ωB97M-V//ωB97X-D3(BJ) gives the gas-phase dissociation CH2FCH2F⁻ (in loosely held pieces) → CH2FCHF⁻ (as loosely held pieces) + H (parent molecule: 1,2-difluoroethane) (remark: not checked against measurements; the ion is at best metastable; a dipole-bound anion wouldn't show in this basis) a dissociation energy at 0 K of 1.34 eV. ωB97M-V/SMD//B3LYP-D4 predicts that the transition state of the first step in aqueous-phase Si-O cleavage of the SiO2 model compound Si(OH)F2-OSi(OH)3 by F⁻ (3 further explicit waters, etchant at 1 mol/L, associative path; at this point: Si-F forms) has a Si-O Wiberg bond order (bond to the leaving group) of 0.73, an intrinsic atomic orbital charge on the central Si of 2.02 e, an intrinsic atomic orbital charge on the leaving O of -1.03 e and a Si-F Wiberg bond order (forming bond) of 0.20. DFT-r2SCAN predicts that wurtzite-type GaN with lutetium substituted on 33.3% of the cation sites ((0001) film, +3% epitaxial strain, one Ga32Lu16N48 SQS supercell) (remark: not checked against measurements) has an electromechanical coupling kt² of 19.0 %. transition-state theory on HSE06-D3(BJ)//r2SCAN+rVV10 predicts that the reaction [C4H9S]* + Hf(NMe2)4 → NMe2* + [C4H9S]Hf(NMe2)3 (Hf(NMe2)4 = tetrakis(dimethylamido)hafnium) at a full inhibitor layer of butanethiol (bound by BuSH + OH* → C4H9S* + H2O; 2.7 per nm²) on amorphous TiO2 with 4.1 OH per 100 Å² of surface (1.46 nm² periodic slab, gas held at 10 Pa) (remark: not checked against measurements; no saddle was found; one patch of a glass that a learned potential made; the adsorbed product is only the whole precursor, with a bridging ligand; the products lie above the transition state; with estimated vibrations) has a log10 of the net rate per site in s⁻¹, ignoring competing reactions (150 °C) of -3.0, a log10 of the net rate per site in s⁻¹, ignoring competing reactions (250 °C) of 0.9 and a log10 of the net rate per site in s⁻¹, ignoring competing reactions (350 °C) of 1.3.